Computed values

Formula & Space group & Case & Method & Remark & Result & experiment \\
\hline
monoclinic Sc$_{5}$O$_{6}$ & C2/m & (11-1) surface plane & r²SCAN+rVV10 & - & electron work function 3.04 eV & - \\
orthorhombic ordered CdTe$_{0.2}$Se$_{0.8}$ & Imm2 & (010) surface plane & r²SCAN+rVV10 & - & surface energy 0.43 J m-2 & - \\
wurtzite-derived Zn$_{3}$WN$_{4}$ & - & - & r²SCANh & - & net spin moment 0.00 μB/atom & - \\
Sr2Rh2Zn & Immm & (112) surface & DFT (r2SCAN) & - & surface energy 0.89 J m-2 & - \\
beta-Si$_{3}$N$_{4}$ & P6$_{3}$/m & (10-10) surface plane & DFT (r2SCAN) & may be polar & surface energy 2.62 J m-2 & Si3N4 (phase not stated): mean surface energy = 1.8 J/m² (clean powder surface) \\
DyNiGa2 & Cmcm & (112) surface, no spin & DFT (r2SCAN) & - & surface energy 1.42 J m-2 & - \\
Ti2VO5 & Cmcm & (110) surface & DFT (r2SCAN) & - & electron work function 3.63 eV & - \\
zinc-blende MgSe & F-43m & start: r²SCAN & G0W0@r²SCAN & - & minimum direct G0W0 band gap (r2SCAN starting point) 4.64 eV; ΔE$_{g}$ (direct minus fundamental, G0W0 from r²SCAN) 0.00 eV & band gap = 4.05 eV (zinc blende, 300 K) \\